We ran r2SCAN+rVV10 with HSE06 band edges on a film of Au(110) on KSmS₂(0001), lattice match 3 (remark: this method failed a lab check: a barrier's change between two metals on one substrate; 4f levels left out) and found that its electron injection barrier is 2.82 eV and its hole injection barrier is 0.270 eV.
When a film of Dy(101̄0) on CaS(100) is calculated with r2SCAN+rVV10 with HSE06 band edges (remark: this method failed a lab check: a barrier's change between two metals on one substrate; 4f levels left out), the electron injection barrier is 0.246 eV and the hole injection barrier is 3.15 eV.
When an a-Al₀.₆Si₀.₄O₀.₃₈N₀.₈₈/GaN gate stack is calculated with r2SCAN with hybrid band edges (remark: a learned potential made the glass; this method failed a lab check: barrier for electrons), the conduction band offset (barrier for electrons) is 1.89 eV.
When a film of Ti₃Al(101̄0) on Al₄CO₄(010) is calculated with r2SCAN+rVV10 with HSE06 band edges (remark: this method failed a lab check: a barrier's change between two metals on one substrate), the electron injection barrier is 1.01 eV and the hole injection barrier is 4.20 eV.
We ran r2SCAN+rVV10 with HSE06 band edges on Fm-3m Cu(111) on Fm-3m Mg2Si(111) (remark: this method failed a lab check: a barrier's change between two metals on one substrate) and found that its electron injection barrier is -0.0673 eV and its hole injection barrier is 0.605 eV.
We ran r2SCAN+rVV10 with HSE06 band edges on I4/mmm VNi3(001) on I41/a BaWO4(112), fit 2 (remark: this method failed a lab check: a barrier's change between two metals on one substrate) and found that its electron injection barrier is 1.37 eV and its hole injection barrier is 4.84 eV.
When C2/m Ni3Sn4(100) on P212121 GeF2(100) is calculated with r2SCAN+rVV10 with HSE06 band edges (remark: this method failed a lab check: a barrier's change between two metals on one substrate), the electron injection barrier is 2.96 eV and the hole injection barrier is 2.18 eV.
When a Zr₂Si/Ge(111) Schottky contact is calculated with r2SCAN with HSE06 band edges, the electron injection barrier is 0.538 eV and the hole injection barrier is 0.115 eV.
When an Os/AlGaAs₂(001) Schottky contact is calculated with r2SCAN with HSE06 band edges (remark: this method failed a lab check: a barrier's change between two contacts on one III–V crystal; this method failed a lab check: a barrier's change between two nitrides or other such compounds on Si or Ge), the electron injection barrier is 0.906 eV and the hole injection barrier is 0.833 eV.
We ran r2SCAN+rVV10 with HSE06 band edges on a film of V₂AlC(0001) on Ga₂Te₅(121) (remark: this method failed a lab check: a barrier's change between two metals on one substrate) and found that its electron injection barrier is 0.839 eV and its hole injection barrier is 0.656 eV.
We ran r2SCAN+rVV10 with HSE06 band edges on a film of Au(111) on Li₂Se(111) (remark: this method failed a lab check: a barrier's change between two metals on one substrate) and found that its electron injection barrier is 2.54 eV and its hole injection barrier is 1.14 eV.
When a film of Au(110) on CaB₂O₄(001) is calculated with r2SCAN+rVV10 with HSE06 band edges (remark: this method failed a lab check: a barrier's change between two metals on one substrate), the electron injection barrier is 3.82 eV and the hole injection barrier is 3.40 eV.
We ran r2SCAN+rVV10 with HSE06 band edges on P-31c Ti3O(0001) on P-3m1 La2O3(0001) (remark: this method failed a lab check: a barrier's change between two metals on one substrate) and found that its electron injection barrier is 0.920 eV and its hole injection barrier is 4.35 eV.
We ran r2SCAN+rVV10 with HSE06 band edges on Fm-3m Al(110) on R3c Ag3AsS3(11-20) (remark: this method failed a lab check: a barrier's change between two metals on one substrate) and found that its electron injection barrier is 0.926 eV and its hole injection barrier is 0.850 eV.
When a film of Al(110) on BAsO₄(100) is calculated with r2SCAN+rVV10 with HSE06 band edges (remark: this method failed a lab check: a barrier's change between two metals on one substrate), the electron injection barrier is 0.862 eV and the hole injection barrier is 5.88 eV.
We ran r2SCAN with hybrid band edges on an a-Si₀.₆La₀.₄O₁.₈/GaN gate stack (remark: a learned potential made the glass; this method failed a lab check: barrier for electrons) and found that its conduction band offset (barrier for electrons) is 3.13 eV.
We ran r2SCAN+rVV10 with HSE06 band edges on a film of ScPt₃(110) on CaCrO₄(101) (remark: this method failed a lab check: a barrier's change between two metals on one substrate) and found that its electron injection barrier is 0.239 eV and its hole injection barrier is 3.32 eV.
When the NiAl(110)/monolayer GaTe contact is calculated with r2SCAN+rVV10 with HSE06 band edges (remark: this method failed a lab check: a barrier's change between two contacts, against spectra), the electron injection barrier is 0.473 eV and the hole injection barrier is 1.65 eV.
When a film of Ag(110) on AlWO₄(201̄) is calculated with r2SCAN+rVV10 with HSE06 band edges (remark: this method failed a lab check: a barrier's change between two metals on one substrate), the electron injection barrier is 0.332 eV and the hole injection barrier is 2.00 eV.
When CoSi2 on Si(110), with segregated S is calculated with r2SCAN with HSE06 band edges (remark: this method failed a lab check: a barrier's change on adding atoms), the electron injection barrier is 0.360 eV and the hole injection barrier is 0.759 eV.
When the TiN(110)/monolayer PtS₂ contact is calculated with r2SCAN+rVV10 with HSE06 band edges (remark: the sheet didn't stay whole; this method failed a lab check: a barrier's change between two contacts, against spectra), the electron injection barrier is 1.12 eV and the hole injection barrier is 1.53 eV.
When a film of Pd(100) on LaSF(101), lattice match 3 is calculated with r2SCAN+rVV10 with HSE06 band edges (remark: this method failed a lab check: a barrier's change between two metals on one substrate), the electron injection barrier is 0.319 eV and the hole injection barrier is 2.03 eV.
When an Os/InGaP₂(001) Schottky contact is calculated with r2SCAN with HSE06 band edges (remark: this method failed a lab check: a barrier's change between two contacts on one III–V crystal; this method failed a lab check: a barrier's change between two nitrides or other such compounds on Si or Ge), the electron injection barrier is 0.786 eV and the hole injection barrier is 0.948 eV.
We ran r2SCAN+rVV10 with HSE06 band edges on a film of InBi(001) on SrS(100) (remark: this method failed a lab check: a barrier's change between two metals on one substrate) and found that its electron injection barrier is 2.15 eV and its hole injection barrier is 1.26 eV.
When a film of Cr₂AlC(0001) on GaP(111)B is calculated with r2SCAN+rVV10 with HSE06 band edges (remark: this method failed a lab check: a barrier's change between two metals on one substrate), the electron injection barrier is 1.09 eV and the hole injection barrier is 1.12 eV.
We ran r2SCAN with HSE06 band edges on a NiSi/InP(110) Schottky contact (remark: this method failed a lab check: a barrier's change between two contacts on one III–V crystal; this method failed a lab check: a barrier's change between two nitrides or other such compounds on Si or Ge) and found that its electron injection barrier is 0.239 eV and its hole injection barrier is 1.10 eV.
When a film of Mo(100) on RbCaF₃(100) is calculated with r2SCAN+rVV10 with HSE06 band edges (remark: this method failed a lab check: a barrier's change between two metals on one substrate), the electron injection barrier is 1.84 eV and the hole injection barrier is 6.88 eV.
We ran r2SCAN+rVV10 with HSE06 band edges on the Sr₂TiO₄(001)/Pt(111) interface and found that its electron injection barrier is 1.66 eV.
We ran r2SCAN with HSE06 band edges on a Ru₂Si/InAs(100) Schottky contact (remark: this method failed a lab check: a barrier's change between two contacts on one III–V crystal; this method failed a lab check: a barrier's change between two nitrides or other such compounds on Si or Ge) and found that its electron injection barrier is -0.530 eV and its hole injection barrier is 0.779 eV.
When a film of Cr(110) on C-type Pr₂O₃(110) is calculated with r2SCAN+rVV10 with HSE06 band edges (remark: this method failed a lab check: a barrier's change between two metals on one substrate; 4f levels left out), the electron injection barrier is 1.27 eV and the hole injection barrier is 3.77 eV.
We ran r2SCAN+rVV10 with HSE06 band edges on the ZnTiO₃(0001)/Cr(110) interface and found that its electron injection barrier is 1.02 eV.
When a Cu/SiGe(110) Schottky contact is calculated with r2SCAN with HSE06 band edges, the electron injection barrier is 0.664 eV and the hole injection barrier is 0.370 eV.